Simulation summary

Co5Al6 (space group Immm) / r²SCAN / volume 12.2 Å³/atom
PtTe5 (space group P-3m1) / r²SCAN / volume 31.3 Å³/atom